Calculated properties

thallium tantalum sulfide Tl3TaS4 (I-43m)
functional: r2SCAN
high-frequency dielectric constant ε_∞ (r2SCAN): 6.11

LiCu2TaSe4 (P-42m)
functional: r2SCAN
high-frequency dielectric constant ε_∞ (r2SCAN): 5.16

Mg3P2O8 (P2_1/c)
functional: r2SCAN
high-frequency dielectric constant ε_∞ (r2SCAN): 2.56

scandium aluminum fluoride ScAlF6 (R-3)
functional: r2SCAN
high-frequency dielectric constant ε_∞ (r2SCAN): 2.07

(CO2)(PF5)2 (R-3m)
functional: r2SCAN
high-frequency dielectric constant ε_∞ (r2SCAN): 1.81

Ba3IF5 (P4/nmm)
functional: r2SCAN
high-frequency dielectric constant ε_∞ (r2SCAN): 2.71

thallium tungsten oxide Tl2WO6 (P2/c)
functional: r2SCAN
high-frequency dielectric constant ε_∞ (r2SCAN): 6.20

Mo6ThSe6S2 (R-3)
functional: r2SCAN
high-frequency dielectric constant ε_∞ (r2SCAN): 14.97

OsC2O2I2 (P-1)
functional: r2SCAN
high-frequency dielectric constant ε_∞ (r2SCAN): 4.07

zinc tantalum oxide ZnTa2O6 (P321)
functional: r2SCAN
high-frequency dielectric constant ε_∞ (r2SCAN): 4.88

cesium lutetium tungsten oxide CsLuW2O8 (P-3m1)
functional: r2SCAN
high-frequency dielectric constant ε_∞ (r2SCAN): 2.71

NbKrF7 (P2_1/c)
functional: r2SCAN
high-frequency dielectric constant ε_∞ (r2SCAN): 2.34

cadmium beryllium telluride CdBe4Te5 (P-4m2)
functional: r2SCAN
high-frequency dielectric constant ε_∞ (r2SCAN): 7.13

Ge2SiN4 (P2_1/m)
functional: r2SCAN
high-frequency dielectric constant ε_∞ (r2SCAN): 4.49